| crystal | space group | functional | density [g/cc] | average distance from each atom to its closest neighbor [angstrom] | lattice constant a [angstrom] | lattice parameter b [angstrom] | lattice constant c [angstrom] | conventional unit cell angle β [°] |
|---|---|---|---|---|---|---|---|---|
| Ge2Bi2S5 | Cm, monoclinic | r2SCAN | 5.250 | 2.510 | 12.50 | 5.555 | 8.727 | 131.0 |